Task: estimate the r²SCAN ΔSCF on r²SCAN+rVV10 geometries result for a Hf atom (bonded to 4 N, and to 2 O of the surface) of intact adsorbed Hf(NMe2)4 on pristine monoclinic HfO2(-111) (surface coverage 0.76 nm⁻²) (remark: its lab check passed, but had no case like this; less sure for a transition metal in a compound).
Answer: Hf 4f7/2 chemical shift referenced to the substrate's own Hf 4f7/2 line -0.98 eV, ΔBE_initial(Hf 4f7/2) vs. substrate peak -0.99 eV and final-state (screening) contribution to the Hf 4f7/2 binding energy shift from the substrate line 0.01 eV